First-principles data

monoclinic C11H7BF9N3 [P2_1, no. 4] | r2SCAN+rVV10 | electron density-of-states effective mass 9.9 m_0 | conduction band effective density of states Nc at 300 K 7.8e+20 cm^-3 | gap to the next-higher conduction band 0.00 eV | hole density-of-states effective mass 22 m_0 | effective DOS Nv (T = 300 K) 2.6e+21 cm^-3 | energy separation between the two highest valence bands 0.00 eV
monoclinic MnRhTiS4 [Cm, no. 8] | r2SCAN | μ0M 0.39 T | spin polarization at the Fermi level -92 %